formula; system; theory; remark; result
HCOCl → ClCO + H (gas phase); -; CCSD(T)//ωB97X-D3(BJ); not checked against measurements; bond dissociation energy at 0 K 3.86 eV
isolated neutral As–Sn atom pair; lowest electronic state found, the interaction energy over the bare nuclei's repulsion; scalar-relativistic r²SCAN; not checked against measurements; screening function (2.2 Å apart) -0.000216
H-covered Si(100)-(2×1) at 1 ML (one H per dimer atom); "reaction Si-H* + Si2Cl6 → Si-Si(SiCl3)Cl2* + HCl (ligand exchange on a hydrogen-ended surface; SiCl3 = trichlorosilyl), 1.18 nm² cell"; HSE06-D3(BJ)//r²SCAN+rVV10; not checked against measurements; "activation barrier (from the adsorbed state) 1.87 eV; transition-state energy (relative to the separated reactants) 1.18 eV; reverse barrier (from the adsorbed products) 1.16 eV; overall barrier (largest rise from any state to a later one, desorption included) 1.87 eV"
amorphous In-Ga-Zn-O (In:Ga:Zn = 2:3:1); In atom (bonded to 5 O at 2.05 to 2.22 Å), defect-free, quenched sample 2; r²SCAN; "such values missed their lab check, which had only other elements; a learned potential made the glass"; "quadrupole coupling C_Q of ¹¹⁵In 226 MHz; field-gradient asymmetry η 0.47"